Computed values

| formula | space group | case | functional | remark | result | measured |
|---|---|---|---|---|---|---|
| antiperovskite Rb3AuO | Pm-3m | - | HSE06 | - | theoretical band-gap energy 1.03 eV | - |
| NbNOF6 | P42cm | (112) surface | r²SCAN+rVV10 | - | surface energy per unit area 0.26 J/m² | - |
| Sr$_3$V$_2$MoO$_9$ | P4/mmm, tetragonal | - | r2SCAN | - | width of the transparency window above the lowest plasmon 1.06 eV; energy width of the hyperbolic regime 0.66 eV; C*$_{ab}$ 24; color coordinate L* 44; redness (a*) 21; b* color value (+ yellow, − blue) 10 | - |
| Sn2AsS | R-3m | - | PBEsol | - | volume 23.3 Å^3/atom | - |
| Zn$_2$BeTe$_3$ | Imm2, orthorhombic | - | HSE06 | - | magnetic moment 0.00 Bohr magnetons per atom | - |
| Hg2CdZnTe4 | P-42m | - | HSE06 | - | theoretical minimum direct energy gap 0.85 eV | - |
| β-MgCl2 | P-3m1 | - | HSE06+D3 | - | formation energy -2.13 eV atom⁻¹ | MgCl2 (chloromagnesite, R-3m): formation enthalpy = -153.28 kcal/mol |
| Zr$_7$N$_6$H$_2$ | R$\bar{3}$m, rhombohedral | - | r2SCAN | - | logarithmic average phonon frequency ω$_{log}$ in r2SCAN 30.0 meV; clean-limit London penetration depth 43 nm; clean-limit coherence length (r2SCAN) 72 nm; spread of SC gap Δ(k) over the FS, r2SCAN 43 %; twice the first moment of the Eliashberg function α²F(ω) in r2SCAN 1248 meV² | - |
| CrMnCo$_4$GaSn | P4/mmm, tetragonal | - | r2SCAN | the magnetic order is undecided | magnetic moment 1.06 Bohr magnetons per atom | - |
| Sm8Si4O14Te5Se | I41/amd | - | r²SCANh | 4f levels left out | theoretical band-gap energy 2.74 eV | - |
| ordered LaGa$_{1.5}$Al$_{0.5}$N$_3$ | P1, triclinic | - | an optimally tuned hybrid (PBE-based) | - | short-range HFX fraction α$_{SR}$ (tuned) 15.8 %; spatial spread of the Wannier orbital on which the hybrid functional is tuned 2.15 Å² | - |
| BaAu$_2$SiS$_4$ | I222, orthorhombic | - | r2SCAN | - | formation energy -1.00 eV atom⁻¹ | - |
| K$_3$MgBiCN$_2$ | P3m1, trigonal | - | HSE06 with spin-orbit coupling | - | HSE06 spin-splitting energy ΔE at the CBM 0.000 meV; energy gap E$_g$ from the HSE06 hybrid functional with spin–orbit interaction 0.52 eV; valence-band-edge spin splitting calculated with HSE06 0.000 meV; HSE06 k-linear spin-splitting coefficient at the VBM 0.00 eV Å; linear-in-k spin-splitting parameter of the conduction band edge from HSE06 0.04 eV Å; difference between the minimum direct gap and the fundamental gap (HSE06+SOC) 0.05 eV | - |
| NaSc2O3 | P-3m1 | spin-orbit: if heavy | r2SCAN | - | α²F-weighted log-average phonon energy from r2SCAN, including any correction for SOC 24.0 meV; clean-limit λ$_L$ (r2SCAN, SOC-corrected where applicable) 79 nm; clean-limit coherence length (r2SCAN, with any SOC correction) 26 nm; superconducting gap variation across the Fermi surface (r2SCAN, SOC-corrected where applicable) 52 %; λ$_{ep}$⟨(ħω)²⟩ in r²SCAN, including any correction for spin–orbit coupling 787 meV² | - |
| Be$_5$SiAs$_2$Se$_4$ | P$\bar{4}$m2, tetragonal | - | r²SCAN+rVV10 | - | calculated density 4.22 g cm⁻³; E$_{hull}$ (compound itself excluded from the hull) 10 meV atom⁻¹; E$_{coh}$ 4.15 eV atom⁻¹ | - |
| Cs$_2$ZnTiO$_4$ | P2$_1$, monoclinic | - | DD-RSH-CAM with spin-orbit coupling | - | theoretical smallest vertical gap relative to the band gap E$_g$, both from DD-RSH-CAM 0.06 eV | - |